Calculated properties

Ta2V3Mn (space group R-3m); LDA (VWN); density of states within about 0.2 eV of the Fermi energy: 0.485 states/eV per atom
IrGe (space group P4/nmm); r²SCAN+rVV10; density of states within about 0.2 eV of the Fermi energy: 0.677 states/eV per atom; Fermi-surface average of vF: 4.762 10⁵ m/s